Relaxed structures from a DFT study of the recoil ejection of Mg from the surface of bare MgO(100)

They can include metastable forms, forms that only their symmetry keeps from distorting, and reference structures, such as a clean host or a free molecule. Many lattices were held, and may come from another functional. Learned potentials proposed many of the starting structures, and made any amorphous part.

A slab (48 Mg and 48 O atoms), relaxed in PBEsol with the first 32 atoms held:
96
Lattice="11.8655 0 0 0 11.8655 0 0 0 18.2" pbc="T T F"
O 1.464 1.476 2
O 4.431 1.476 2
O 7.397 1.476 2
O 10.364 1.476 2
Mg 2.948 2.96 2.04
Mg 5.915 2.96 2.04
Mg 8.881 2.96 2.04
Mg 11.847 2.96 2.04
O 1.464 4.442 2
O 4.431 4.442 2
O 7.397 4.442 2
O 10.364 4.442 2
Mg 2.948 5.926 2.04
Mg 5.915 5.926 2.04
Mg 8.881 5.926 2.04
Mg 11.847 5.926 2.04
O 1.464 7.408 2
O 4.431 7.408 2
O 7.397 7.408 2
O 10.364 7.408 2
Mg 2.948 8.892 2.04
Mg 5.915 8.892 2.04
Mg 8.881 8.892 2.04
Mg 11.847 8.892 2.04
O 1.464 10.375 2
O 4.431 10.375 2
O 7.397 10.375 2
O 10.364 10.375 2
Mg 2.948 11.859 2.04
Mg 5.915 11.859 2.04
Mg 8.881 11.859 2.04
Mg 11.847 11.859 2.04
Mg 1.464 1.476 4.122
Mg 4.43 1.476 4.122
Mg 7.397 1.476 4.122
Mg 10.363 1.476 4.122
O 2.948 2.959 4.121
O 5.914 2.959 4.121
O 8.881 2.959 4.121
O 11.847 2.959 4.121
Mg 1.464 4.442 4.122
Mg 4.431 4.442 4.122
Mg 7.397 4.442 4.122
Mg 10.363 4.442 4.122
O 2.948 5.925 4.121
O 5.914 5.925 4.121
O 8.881 5.925 4.121
O 11.847 5.925 4.121
Mg 1.464 7.408 4.122
Mg 4.431 7.409 4.122
Mg 7.397 7.409 4.122
Mg 10.363 7.408 4.122
O 2.948 8.892 4.121
O 5.914 8.892 4.121
O 8.88 8.892 4.121
O 11.847 8.892 4.121
Mg 1.464 10.375 4.122
Mg 4.43 10.375 4.122
Mg 7.397 10.375 4.122
Mg 10.363 10.375 4.122
O 2.948 11.858 4.121
O 5.914 11.858 4.121
O 8.88 11.858 4.121
O 11.847 11.858 4.121
O 1.465 1.476 6.249
O 4.432 1.476 6.249
O 7.398 1.476 6.249
O 10.365 1.476 6.249
Mg 2.948 2.959 6.202
Mg 5.914 2.959 6.202
Mg 8.88 2.959 6.202
Mg 11.847 2.959 6.202
O 1.465 4.442 6.249
O 4.432 4.442 6.249
O 7.398 4.442 6.249
O 10.365 4.442 6.249
Mg 2.948 5.925 6.202
Mg 5.914 5.925 6.202
Mg 8.88 5.925 6.202
Mg 11.847 5.925 6.202
O 1.465 7.409 6.249
O 4.432 7.409 6.249
O 7.398 7.409 6.249
O 10.365 7.409 6.249
Mg 2.948 8.892 6.202
Mg 5.914 8.892 6.202
Mg 8.88 8.891 6.202
Mg 11.847 8.891 6.202
O 1.465 10.375 6.249
O 4.432 10.375 6.249
O 7.398 10.375 6.249
O 10.365 10.375 6.249
Mg 2.948 11.858 6.202
Mg 5.914 11.858 6.202
Mg 8.88 11.858 6.202
Mg 11.847 11.858 6.202

A slab (48 Mg and 48 O atoms), relaxed in RPBE with the first 32 atoms held:
96
Lattice="11.8655 0 0 0 11.8655 0 0 0 18.2" pbc="T T F"
O 1.464 1.476 2
O 4.431 1.476 2
O 7.397 1.476 2
O 10.364 1.476 2
Mg 2.948 2.96 2.04
Mg 5.915 2.96 2.04
Mg 8.881 2.96 2.04
Mg 11.847 2.96 2.04
O 1.464 4.442 2
O 4.431 4.442 2
O 7.397 4.442 2
O 10.364 4.442 2
Mg 2.948 5.926 2.04
Mg 5.915 5.926 2.04
Mg 8.881 5.926 2.04
Mg 11.847 5.926 2.04
O 1.464 7.408 2
O 4.431 7.408 2
O 7.397 7.408 2
O 10.364 7.408 2
Mg 2.948 8.892 2.04
Mg 5.915 8.892 2.04
Mg 8.881 8.892 2.04
Mg 11.847 8.892 2.04
O 1.464 10.375 2
O 4.431 10.375 2
O 7.397 10.375 2
O 10.364 10.375 2
Mg 2.948 11.859 2.04
Mg 5.915 11.859 2.04
Mg 8.881 11.859 2.04
Mg 11.847 11.859 2.04
Mg 1.464 1.475 4.2
Mg 4.43 1.475 4.2
Mg 7.397 1.475 4.2
Mg 10.363 1.475 4.2
O 2.947 2.959 4.199
O 5.914 2.959 4.199
O 8.88 2.959 4.199
O 11.846 2.959 4.199
Mg 1.464 4.442 4.2
Mg 4.43 4.442 4.2
Mg 7.397 4.442 4.2
Mg 10.363 4.442 4.2
O 2.947 5.925 4.199
O 5.914 5.925 4.199
O 8.88 5.925 4.199
O 11.846 5.925 4.199
Mg 1.464 7.408 4.2
Mg 4.43 7.408 4.2
Mg 7.397 7.408 4.2
Mg 10.363 7.408 4.2
O 2.947 8.891 4.199
O 5.914 8.891 4.199
O 8.88 8.891 4.199
O 11.846 8.891 4.199
Mg 1.464 10.375 4.2
Mg 4.43 10.375 4.2
Mg 7.397 10.375 4.2
Mg 10.363 10.375 4.2
O 2.947 11.858 4.199
O 5.914 11.858 4.199
O 8.88 11.858 4.199
O 11.846 11.858 4.199
O 1.465 1.476 6.406
O 4.431 1.476 6.406
O 7.398 1.476 6.406
O 10.364 1.476 6.406
Mg 2.948 2.958 6.356
Mg 5.914 2.958 6.356
Mg 8.881 2.958 6.356
Mg 11.847 2.958 6.356
O 1.465 4.442 6.406
O 4.431 4.442 6.406
O 7.398 4.442 6.406
O 10.364 4.442 6.406
Mg 2.948 5.925 6.356
Mg 5.914 5.925 6.356
Mg 8.881 5.925 6.356
Mg 11.847 5.925 6.356
O 1.465 7.408 6.406
O 4.431 7.408 6.406
O 7.398 7.408 6.406
O 10.364 7.408 6.406
Mg 2.948 8.891 6.356
Mg 5.915 8.891 6.356
Mg 8.881 8.891 6.356
Mg 11.847 8.891 6.356
O 1.465 10.375 6.406
O 4.431 10.375 6.406
O 7.398 10.375 6.406
O 10.364 10.375 6.406
Mg 2.948 11.858 6.356
Mg 5.915 11.858 6.356
Mg 8.881 11.858 6.356
Mg 11.847 11.858 6.356
